Computed values

Calculations on the (001) face of orthorhombic hafnium cobalt germanide (HfCoGe) (Pnma, #62) (d<sub>slab</sub> = 14.2 Å) with MS1 (remark: doubtful: it includes the strain energy of another functional's geometry) yield a surface energy of 2.7 J m-2.

With DFT-PBEsol, we obtain for monoclinic Ac<sub>4</sub>Cu<sub>3</sub>AgO<sub>4</sub>SeS<sub>3</sub> (Cm, #8) an average electron effective mass of 0.24 mₑ.

Calculations on Co3NiSe8 (C2/m) with r2SCAN+rVV10 yield an average volume per atom of 18 Å³/atom.

Calculations on a neutral Mn-on-Sb antisite (4-fold site) in YbMnSb2 (P4/nmm) (32-atom cell) with LDA+U (remark: 4f levels left out) yield a calculated energy gap between occupied and unoccupied states of 0.000 eV.